Computed values

Compound, Case, Theory, Remark, ΔEv (PtS2 edge minus polar-layer edge) [eV], Valence-band maximum (VBM) energy of PtS2 aligned to the vacuum beneath the polar layer [eV], Conduction band offset ΔEc (PtS2 minus polar layer) [eV], EC of PtS2 relative to E_vac on the polar-layer side of the stack [eV]
monolayer PtS2 on a polar monolayer of CuGaP2Se6, "√3×√3 on 1×1 cells, rotated by 30°, the polar layer strained to fit, the polar layer's dipole away from PtS2, which lies on its side without the Cu", r2SCAN+rVV10, "not checked against measurements; the polarity is only the starting one, as the polar layer doesn't keep both", -1.140, -6.147, -0.107, -4.229